Computed values

crystal	space group	functional	result
BaZnGe	P6₃/mmc	r2SCAN	mean Bader charge on barium atoms 1.27 e; mean Bader charge on zinc atoms -0.10 e; mean Bader charge on germanium atoms -1.17 e
KSn₄(PO₄)₃	R3c	r2SCAN	mean Bader charge on potassium atoms 0.88 e; mean Bader charge on tin atoms 1.45 e; mean Bader charge on phosphorus atoms 3.88 e; mean Bader charge on oxygen atoms -1.53 e
NaAuTe₂	P2₁/c	r2SCAN+rVV10	mean Bader charge on sodium atoms 0.84 e; mean Bader charge on gold atoms -0.23 e; mean Bader charge on tellurium atoms -0.30 e
TlNiTc₂O₈	C2/m	r2SCAN+U	mean Bader charge on thallium atoms 0.89 e; mean Bader charge on nickel atoms 1.42 e; mean Bader charge on technetium atoms 2.50 e; mean Bader charge on oxygen atoms -0.91 e